formula & symmetry & theory & TD-DFT reflectivity R at λ = 58.4 nm [%] & TD-DFT reflectivity R at λ = 30.4 nm [%] & 1/α at 58.4 nm (TDDFT) [nm] & 1/α at 30.4 nm (TDDFT) [nm] \\
\hline
AcPt$_{2}$In & P6$_{3}$/mmc, No. 194 & r²SCAN & 9.4 & 0.93 & 7.3 & 15.4 \\